Calculations on Pb2HfNbO6 (space group Fm-3m) with PBEsol yield an E_form of -2.27 eV per atom. With PBEsol, we obtain for SrCu4CS (space group P-6m2, hexagonal) an E_form of 0.47 eV per atom. With PBEsol, we obtain for cesium tin bismuth bromide (CsSnBiBr6) (space group P-31c, trigonal) an E_form of -1.15 eV per atom. With r²SCAN+rVV10, we obtain for the Ag-Cu-Au compound Ag2CuAu2 (space group I4mm, tetragonal) an E_form of -0.01 eV per atom. Calculations on A15 SnV3 with r²SCAN+rVV10 yield an E_form of -0.13 eV per atom. In the lab, it shows a formation enthalpy of -66.9 kJ/mol, or -0.173 eV/atom (cubic, 298 K). Calculations on WAlO4 (space group Cm) with r2SCAN yield an E_form of -2.59 eV per atom. Calculations on calcium ruthenium zinc oxide (Ca2RuZnO6) (space group I4/m, tetragonal) with SevenNet-0 (machine-learned potential) yield an E_form of -1.85 eV per atom. Calculations on ordered Hg0.2Zn0.8S (space group I-4, tetragonal) with LDA (remark: doubtful: it includes the strain energy of another functional's geometry) yield an E_form of -0.76 eV per atom. With r²SCAN+rVV10, we obtain for lithium ruthenium sulfide (LiRuS3) (space group R-3, rhombohedral) (remark: doubtful: it includes the strain energy of another functional's geometry) an E_form of -0.60 eV per atom. With OFR2, we obtain for SrGe2P2 (space group R-3m) (remark: doubtful: it includes the strain energy of another functional's geometry) an E_form of -0.44 eV per atom. Calculations on the Mn-Pd-Ag compound MnPd3Ag4 (space group Immm, orthorhombic) (FM state) with MS1 (remark: doubtful: it includes the strain energy of another functional's geometry) yield an E_form of -0.16 eV per atom. With PBEsol, we obtain for barium scandium tantalum oxide (Ba2ScTaO6) (space group Pmm2, orthorhombic) an E_form of -3.27 eV per atom.